{"compound": "a-InGaZnO4 (cooling rate 3 K/ps)", "system": "In atom (bonded to 7 O; to 6 O without the defect; 3.64 Å from the defect) at an O vacancy holding one H (charge +1; as H on metal; the missing O was bonded to 2 Ga and 1 Zn; nearest metals Ga at 1.7 Å, Zn at 1.8 Å, Ga at 2.1 Å, Zn at 3.6 Å and In at 3.6 Å)", "method": "HSE06 on r2SCAN geometries", "remark": "such values missed their lab check, which had only other elements; a learned potential made the glass; includes a lasting rearrangement of the glass", "quadrupole coupling C_Q of ¹¹⁵In [MHz]": -84}